Computed values

Within ωB97M-V//ωB97X-D3(BJ), the gas-phase dissociative electron attachment e⁻ + ScCl2(OEt) → ScCl2⁻ + OEt (remark: not checked against measurements; unsure, as CCSD(T) disagrees; a structure keeps a stray imaginary mode) is found to have a thermochemical onset at 0 K of 3.39 eV.
the gas-phase electron-impact dissociative ionization e + Sn(NCO)₄ → Sn(NCO)₃⁺ + NCO + 2e was studied in B2GP-PLYP-D3(BJ)//ωB97X-D3(BJ) (remark: not checked against measurements), where its thermochemical onset at 0 K equals 12.25 eV.
Within r2SCAN-D4//ωB97X-D3(BJ), the gas-phase dissociative ionization e⁻ + MoEtCl4 → MoEtCl3⁺ (rearranged) + Cl + 2 e⁻ (remark: not checked against measurements) is found to have a thermochemical onset at 0 K of 10.30 eV.
Within ωB97M-V//ωB97X-D3(BJ), the gas-phase ion-pair formation e⁻ + Si(NMe2)2(OEt) → Si(NMe2)(OEt)⁺ + NMe2⁻ + e⁻ (remark: not checked against measurements) is found to have a thermochemical onset at 0 K of 9.28 eV.
Within PBE0-D3(BJ)//ωB97X-D3(BJ), the gas-phase ion-pair formation e⁻ + AlPhCl → AlPh⁺ + Cl⁻ + e⁻ (remark: not checked against measurements) is found to have a thermochemical onset at 0 K of 7.62 eV.
the gas-phase ion-pair formation e⁻ + PhCF3 → C7H4F3⁺ (SMILES FC(F)(F)c1[c]cccc1) + H⁻ + e⁻ (parent molecule: trifluoromethylbenzene) was studied in PBE0-D3(BJ)//ωB97X-D3(BJ) (remark: not checked against measurements), where its thermochemical onset at 0 K equals 12.90 eV.
Within r2SCAN-D4//ωB97X-D3(BJ), the gas-phase dissociative electron attachment e⁻ + GaBr3(C2H4) → GaBr3⁻ + C2H4 (remark: not checked against measurements) is found to have a thermochemical onset at 0 K of -1.72 eV.
Within B2GP-PLYP-D3(BJ)//ωB97X-D3(BJ), the gas-phase dissociative ionization e⁻ + Mo(C6H6) → Mo⁺ + C6H6 + 2 e⁻ (remark: not checked against measurements) is found to have a thermochemical onset at 0 K of 8.52 eV.
Within r2SCAN-D4//ωB97X-D3(BJ), the gas-phase dissociative ionization e⁻ + PhOMe → Ph⁺ + OCH3 + 2 e⁻ (parent molecule: anisole) is found to have a thermochemical onset at 0 K of 12.22 eV.
Within r2SCAN-D4//ωB97X-D3(BJ), the gas-phase dissociative electron attachment e⁻ + SnH(OMe)2 → Sn(OMe)2⁻ + H (remark: not checked against measurements) is found to have a thermochemical onset at 0 K of 0.25 eV.
the gas-phase dissociative ionization e⁻ + SeCl(NMe2) → SeCl + NMe2⁺ + 2 e⁻ was studied in ωB97M-V//ωB97X-D3(BJ) (remark: not checked against measurements; a ground state's spin is unsure; the ion is taken intact, though it has a lower isomer), where its thermochemical onset at 0 K equals 11.11 eV.
the gas-phase dissociative ionization e⁻ + PH2Me → PH2 + CH3⁺ + 2 e⁻ was studied in ωB97M-V//ωB97X-D3(BJ) (remark: not checked against measurements), where its thermochemical onset at 0 K equals 12.79 eV.
Within PBE0-D3(BJ)//ωB97X-D3(BJ), the gas-phase ion-pair formation e⁻ + SbMe2(NCO) → SbMe(NCO)⁺ + CH3⁻ + e⁻ (remark: not checked against measurements) is found to have a thermochemical onset at 0 K of 10.32 eV.
the gas-phase dissociative ionization e⁻ + GeMe2Br2 → GeMe2Br⁺ + Br + 2 e⁻ was studied in PBE0-D3(BJ)//ωB97X-D3(BJ) (remark: not checked against measurements), where its thermochemical onset at 0 K equals 10.47 eV.
dissociative ionization of gaseous PbBr by electron impact to give Pb + Br⁺ + 2 e⁻ was studied in r2SCAN-D4//ωB97X-D3(BJ) (remark: not checked against measurements; an atom's spin-orbit lowering may be too small), where its thermochemical onset at 0 K equals 14.75 eV.
the gas-phase DEA reaction WF₃Cl + e⁻ → WF₂Cl⁻ + F was studied in PBE0-D3(BJ)//ωB97X-D3(BJ) (remark: not checked against measurements; a ground state's spin is unsure), where its thermochemical onset at 0 K equals 3.74 eV.
the gas-phase dissociative electron attachment e⁻ + AlCl2(OtBu) → AlCl2 + OtBu⁻ was studied in r2SCAN-D4//ωB97X-D3(BJ) (remark: not checked against measurements), where its thermochemical onset at 0 K equals 2.95 eV.
Within B2GP-PLYP-D3(BJ)//ωB97X-D3(BJ), the gas-phase dissociative ionization e⁻ + BHMeCl → BMeCl + H⁺ + 2 e⁻ (remark: not checked against measurements) is found to have a thermochemical onset at 0 K of 17.94 eV.
the gas-phase dissociative ionization e⁻ + RhCp(CO)(NMe3) → Rh(CO)(NMe3) + Cp⁺ + 2 e⁻ was studied in r2SCAN-D4//ωB97X-D3(BJ) (remark: not checked against measurements), where its thermochemical onset at 0 K equals 11.21 eV.
Within PBE0-D3(BJ)//ωB97X-D3(BJ), the gas-phase dissociative electron attachment e⁻ + SiMe2(SMe) → SiMe2⁻ + SMe (remark: not checked against measurements) is found to have a thermochemical onset at 0 K of 2.32 eV.
Within PBE0-D3(BJ)//ωB97X-D3(BJ), the gas-phase dissociative ionization e⁻ + InMe2(NHtBu) → InMe2 + NHtBu⁺ (rearranged) + 2 e⁻ (remark: not checked against measurements) is found to have a thermochemical onset at 0 K of 7.80 eV.
Within B2GP-PLYP-D3(BJ)//ωB97X-D3(BJ), Cl⁻ production by DEA to gas-phase SiFCl with SiF as the neutral fragment (remark: not checked against measurements) is found to have a thermochemical onset at 0 K of 1.07 eV.
the THF-loss channel leading to Ni(CO)₃⁻ in gas-phase DEA to Ni(CO)₃·THF (thf: tetrahydrofuran) was studied in PBE0-D3(BJ)//ωB97X-D3(BJ) (remark: not checked against measurements), where its thermochemical onset at 0 K equals -0.83 eV.
the gas-phase dissociative ionization e⁻ + Mg(SMe)2 → Mg(SMe)⁺ + SMe + 2 e⁻ was studied in PBE0-D3(BJ)//ωB97X-D3(BJ) (remark: not checked against measurements), where its thermochemical onset at 0 K equals 10.16 eV.
Within B2GP-PLYP-D3(BJ)//ωB97X-D3(BJ), the gas-phase dissociative ionization e⁻ + AlF2Br → AlFBr⁺ + F + 2 e⁻ (remark: not checked against measurements) is found to have a thermochemical onset at 0 K of 14.55 eV.
the gas-phase ion-pair formation e⁻ + RhCp(thf) → RhCp⁻ + THF⁺ + e⁻ (thf: tetrahydrofuran) was studied in r2SCAN-D4//ωB97X-D3(BJ) (remark: not checked against measurements), where its thermochemical onset at 0 K equals 9.03 eV.
the gas-phase dissociative electron attachment e⁻ + ZnMe(hfac) → Zn(hfac) + CH3⁻ (hfac: hexafluoroacetylacetonato) was studied in ωB97M-V//ωB97X-D3(BJ) (remark: not checked against measurements), where its thermochemical onset at 0 K equals 3.15 eV.
the gas-phase dissociative ionization e⁻ + Nb(NtBu)Cl → NbCl + NtBu⁺ (rearranged) + 2 e⁻ was studied in r2SCAN-D4//ωB97X-D3(BJ) (remark: not checked against measurements), where its thermochemical onset at 0 K equals 11.20 eV.
Within CCSD(T)//ωB97X-D3(BJ), the reaction CoOF₂(g) + e⁻ → CoOF⁺(g) + F(g) + 2e⁻ (remark: not checked against measurements; some of this molecule's thresholds have a large triples correction; a ground state's spin is unsure) is found to have a thermochemical onset at 0 K of 14.47 eV.
Within CCSD(T)//ωB97X-D3(BJ), the electron-impact fragmentation of Rh(OH)₂ gas into the positive ion Rh(OH)⁺ and the negative ion OH⁻ (remark: not checked against measurements; a ground state's spin is unsure) is found to have a thermochemical onset at 0 K of 9.98 eV.
the gas-phase dissociative ionization e⁻ + nBuSH → CH2CH2SH + C2H5⁺ + 2 e⁻ (parent molecule: 1-butanethiol) was studied in PBE0-D3(BJ)//ωB97X-D3(BJ) (remark: not checked against measurements), where its thermochemical onset at 0 K equals 11.71 eV.
Within PBE0-D3(BJ)//ωB97X-D3(BJ), the gas-phase dissociative electron attachment e⁻ + ZnMe(SH) → Zn(SH) + CH3⁻ (remark: not checked against measurements) is found to have a thermochemical onset at 0 K of 3.10 eV.